{"formula": "Al4As3Bi", "sg": "#215", "case": "constrained to the Ga4As3Bi lattice", "xc": "r2SCAN meta-GGA", "remark": "without LO-TO splitting", "highest optical phonon frequency at Γ [1/cm]": 388}
{"formula": "AuPdSn", "sg": "#216", "case": "constrained to the AuInSn lattice", "xc": "DFT (PBEsol)", "mean density of states in a window of roughly ±0.2 eV centred on EF [states/eV per atom]": 0.564, "mean magnitude of the group velocity on the Fermi surface [10⁵ m/s]": 7.560}
{"formula": "MgS2Te2Zn3", "sg": "#160", "xc": "DFT (PBEsol)", "hole conductivity effective mass (directional harmonic mean) [m_0]": 0.245}
{"formula": "Mg6ZnAl", "sg": "Amm2", "xc": "r2SCAN meta-GGA", "electron-phonon coupling parameter": 0.461, "average distance an electron travels between collisions at 300 K [nm]": 10.88}